Computed values

Within TASK, the (101) surface of La3Cu2 (space group I4/mmm) (10.7 Å film) is found to have a work function φ of 2.71 eV.